Simulation summary

Task: estimate the DFT-HSE06 result for double perovskite Ba2YSbO6 in Fm-3m.
Answer: E$_f$ -2.76 eV atom⁻¹